Simulation summary

formula, space group, system, method, remark, "calculated lowest direct QP bandgap (G0W0, before subtracting the exciton binding energy) [eV]"
Ba2Ta2O7, "Cmcm, orthorhombic", -, G0W0 from r2SCAN, -, 4.93
cubic perovskite strontium titanate, -, -, G0W0 from r2SCAN, -, 4.02
Rb2AlH2F3, "Cmmm, orthorhombic", gap: G0W0, G0W0 from r2SCAN, -, 8.06
BaPo, Fm-3m, -, G0W0 from r2SCAN, -, 3.19
layered lithium cobalt oxide, -, -, G0W0 from r2SCAN, -, 3.01
SrAl2O4 (strontium aluminate), "P21, monoclinic", -, G0W0 from r2SCAN, -, 7.47
Hf2TiO6, "Pbcn, orthorhombic", gap: G0W0, G0W0 from r2SCAN, -, 5.51
Sr2TaN3, C2/c, -, G0W0 from r2SCAN, -, 3.87
antiperovskite Sr3GeO, "Pnma, orthorhombic", -, G0W0 from r2SCAN, -, 0.99
ZnTa2O6, Imm2, -, G0W0 from r2SCAN, -, 4.86
HfSiO4 (hafnium silicate), "I41/amd, tetragonal", -, G0W0 from r2SCAN, -, 8.64
SrPo, Fm-3m, -, G0W0 from r2SCAN, -, 3.08
cerussite (PbCO3), Pnma, -, G0W0 from r2SCAN, -, 5.53
ferroelectric orthorhombic zirconia, -, -, G0W0 from r2SCAN, -, 5.97
orthopyroxene LiInGe2O6, -, gap: G0W0, G0W0 from r2SCAN, -, 5.46
LiNbO3-type magnesium titanate, -, gap: G0W0, G0W0 from r2SCAN, -, 5.94
cobaltite (cobalt sulfarsenide), -, -, G0W0 from r2SCAN, -, 1.66
orthorhombic CaZrO3, Pnma, gap: G0W0, G0W0 from r2SCAN, -, 6.27
β-zinc molybdate, -, -, G0W0 from r2SCAN, -, 3.62
Sr2Si5N8, "Pmn21, orthorhombic", -, G0W0 from r2SCAN, -, 5.13
Ruddlesden–Popper SrNd2Al2O7, -, -, G0W0 from r2SCAN, 4f levels left out, 6.05
HgBeSe2, "I-42d, tetragonal", -, G0W0 from r2SCAN, -, 2.13
RbPO3 (rubidium metaphosphate), "Pnma, orthorhombic", -, G0W0 from r2SCAN, -, 8.71
Ba4Ta6O19, "I23, cubic", -, G0W0 from r2SCAN, -, 3.97